Calculated properties

With RPBE on rescaled r2SCAN geometries, we obtain for Re in P6_3/mmc, No. 194 (remark: not checked against measurements) an area-normalised bulk conductance in the ballistic limit ([1-100] direction, 300 K) of 1.10 ×10¹⁵ S/m². With RPBE on rescaled r2SCAN geometries, we obtain for TaN in Fm-3m, No. 225 (remark: not checked against measurements) an area-normalised bulk conductance in the ballistic limit ([011] direction, 300 K) of 1.62 ×10¹⁵ S/m². Calculations on TaC in Fm-3m, No. 225 with RPBE on rescaled r2SCAN geometries (remark: not checked against measurements) yield an area-normalised bulk conductance in the ballistic limit ([111] direction, 300 K) of 1.12 ×10¹⁵ S/m². Calculations on HfN in Fm-3m, No. 225 with RPBE on rescaled r2SCAN geometries (remark: not checked against measurements) yield an area-normalised bulk conductance in the ballistic limit ([1-21] direction, 300 K) of 1.13 ×10¹⁵ S/m². With RPBE on rescaled r2SCAN geometries, we obtain for PdSi in Pnma, No. 62 (remark: not checked against measurements) an area-normalised bulk conductance in the ballistic limit ([001] direction, 300 K) of 0.442 ×10¹⁵ S/m². With DFT (r2SCAN), we obtain for ScAl in Pm-3m, No. 221 (remark: not checked against measurements) an area-normalised bulk conductance in the ballistic limit ([1-10] direction, 300 K) of 0.387 ×10¹⁵ S/m². With PBEsol on rescaled r2SCAN geometries, we obtain for Cu3Al in Pmmn (with the a axis shorter than b) (remark: not checked against measurements) an area-normalised bulk conductance in the ballistic limit ([100] direction, 300 K) of 1.06 ×10¹⁵ S/m². With PBEsol on rescaled r2SCAN geometries, we obtain for PtAl2 in Fm-3m (remark: not checked against measurements) an area-normalised bulk conductance in the ballistic limit ([1-10] direction, 300 K) of 0.890 ×10¹⁵ S/m². With RPBE on rescaled r2SCAN geometries, we obtain for Os2Al3 in I4/mmm, No. 139 (remark: not checked against measurements) an area-normalised bulk conductance in the ballistic limit ([1-10] direction, 300 K) of 0.557 ×10¹⁵ S/m².